DFT results

Rb2VF4 (I4/mmm, tetragonal), biaxial ε∥ = +0.5%, (001) plane / LC-ωPBE / V/N: 17.7 Å^3/atom
SrLaInSn (F-43m) / DFT-PBEsol / V/N: 30.4 Å^3/atom
Lu2PbCl2 (R-3m, rhombohedral) / optB88-vdW / V/N: 27.5 Å^3/atom
ZnInAsSe (R3m, rhombohedral), biaxial ε∥ = +1%, (0001) plane / DFT-HSE06 / V/N: 26.4 Å^3/atom
ZrMg5 (P2/m, monoclinic) / DFT-HSE06 / V/N: 22.3 Å^3/atom
GeTiO4 (C222_1, orthorhombic) / DFT-HSE06 / V/N: 21.3 Å^3/atom
YAgOS (R-3m, rhombohedral) / DFT (LDA) / V/N: 16.4 Å^3/atom
WMoRuNi (Pmmm, orthorhombic) / optPBE-vdW / V/N: 14.2 Å^3/atom
Sn2Ge3SeTe4 (R3m, rhombohedral) / rVV10 / V/N: 30.2 Å^3/atom
Ga2NP (P3m1, trigonal) / HISS / V/N: 15.3 Å^3/atom
Au2SnGeAs2 (P1, triclinic) / MACE-MPA-0 (machine-learned potential) / V/N: 24.8 Å^3/atom
Zn2Sc3InO8 (R-3m, rhombohedral) / r2SCAN+D3(BJ)-ATM / V/N: 12.0 Å^3/atom